{"formula": "Cs2KMoBrF5", "sg": "I4mm, #107", "xc": "DFT (PBEsol)", "min. optical phonon freq. at Γ (imag. as negative) [cm-1]": 50.62}